First-principles data

Within rev-vdW-DF2//r2SCAN+rVV10, the reaction Al* + 3 F* + 2 Hacac(g) → AlF(acac)2(g) + 2 HF(g) at the added Al atom (originally bonded to 5 F) on α-AlF3(01-12) with one added AlF3 unit (1.92 nm² cell) (remark: r2SCAN+rVV10 missed its lab check on which materials etch) is found to have an energy of the overall reaction per atom removed of 1.99 eV.
Within HSE06-D3(BJ)//r2SCAN+rVV10, the reaction Hf* + 4 F* + 4 HCl(g) → HfCl4(g) + 4 HF(g) at the added Hf atom (originally bonded to 6 F) on HfF4(100) with a single HfF4 unit added (1.52 nm² cell) (remark: r2SCAN+rVV10 missed its lab check on which materials etch) is found to have an energy of the overall reaction per atom removed of 2.18 eV.
Within RPBE//r2SCAN+rVV10, the reaction Al* + 3 F* + 3 CH3OH(g) → Al vacancy + Al(OCH3)3(g) + 3 HF(g) at a top Al atom (originally bonded to 3 F and 3 O) on fluorinated α-Al2O3(0001), with 10.2 F per nm² (in a rebuilt form of the surface, 1.37 nm² cell) (remark: r2SCAN+rVV10 missed its lab check on which materials etch; the starting site has a lower form; the surface has many rebuilt forms, and lower ones may exist) is found to have an energy of the overall reaction per atom removed of 4.51 eV.
Within HSE06-D3(BJ)//r2SCAN+rVV10, the reaction Ni* + 2 Cl* + iPrOH(g) → Ni vacancy + NiCl(OiPr)(g) + HCl(g) at a top Ni atom (originally bonded to 5 Cl) on NiCl2(10-14) (1.44 nm² cell) (remark: r2SCAN+rVV10 missed its lab check on which materials etch) is found to have an energy of the overall reaction per atom removed of 3.97 eV.
The reaction Hf* + 4 F* + 3 SiH4(g) → Hf vacancy + HfH3F(g) + 3 SiH3F(g) at a top Hf atom (originally bonded to 6 F) on glassy HfF4 (1.39 nm² cell) was studied in rev-vdW-DF2//r2SCAN+rVV10 (remark: r2SCAN+rVV10 missed its lab check on which materials etch; one site of one small amorphous model), where its energy of the overall reaction per atom removed equals 5.75 eV.
Within rev-vdW-DF2//r2SCAN+rVV10, the reaction Sn* + 4 F* + Si(CH3)3(OCH3)(g) → Sn vacancy + SnF3(OCH3)(g) + SiF(CH3)3(g) at a top Sn atom (originally bonded to 6 F) on SnF4(001) (1.65 nm² cell) (remark: r2SCAN+rVV10 missed its lab check on which materials etch) is found to have an energy of the overall reaction per atom removed of 2.95 eV.
The reaction Hf* + 4 Cl* + 2 NMe3(g) → Hf vacancy + HfCl4(NMe3)2(g) at a top Hf atom (originally bonded to 4 O and 3 Cl) on chlorinated monoclinic HfO2(-111), with 9.2 Cl per nm² (1.31 nm² cell) was studied in RPBE//r2SCAN+rVV10 (remark: not checked against measurements; includes the strain of a crowded layer; may include a rearrangement of the surface), where its energy of the overall reaction per atom removed equals -2.78 eV.
Within RPBE//r2SCAN+rVV10, the reaction Ga* + 3 F* + 2 SiCl4(g) → Ga vacancy + GaFCl2(g) + 2 SiFCl3(g) at a top Ga atom (originally bonded to 3 F and 2 O) on fluorinated β-Ga2O3(010) with 11.6×10¹⁴ F/cm² (1.37 nm² cell) (remark: r2SCAN+rVV10 missed its lab check on which materials etch; the surface is metastable, as it has a lower form) is found to have an energy of the overall reaction per atom removed of 0.53 eV.
Within r2SCAN+rVV10, the etch reaction LiF(s) + 2 PMe3(g) → LiF(PMe3)2(g) of bulk crystalline LiF (Fm-3m) is found to have an energy of the overall reaction per atom removed of 1.59 eV.